Computed values

Al5Ga3N6Sb2 (Cm) was studied in PET-OMAD-S (machine-learned potential), where its bulk modulus B equals 112 GPa. CaSnSb2O8 (Cmmm) was studied in MACE-MPA-0 (machine-learned potential), where its bulk modulus B equals 144 GPa. Mg2Ga2O2Se3 (P-3m1) was studied in SevenNet-l3i5+D3(BJ) (machine-learned potential), where its bulk modulus B equals 38 GPa. Ga3Al2P4Sb (Cm) was studied in PET-OMat-S (machine-learned potential), where its bulk modulus B equals 69 GPa.